Computed values

1. Rb3As7 [Cc]: r2SCAN+rVV10 D_calc 3.77 g/cm^3, energy relative to competing phases 14 meV atom⁻¹, cohesive energy per atom 2.83 eV/atom
2. NaCrF6 [R-3]: r2SCAN+U calculated min. direct gap 0.87 eV